## rock-salt CaO with 4 Zn for Ca in 16 formula units, one quasi-random cell, stress-free
HSE06 on r2SCAN+rVV10 geometries results
remark: not checked against measurements
total energy referenced to 0.75 NaCl-type CaO plus 0.25 wurtzite-type ZnO: 159.1 meV per formula unit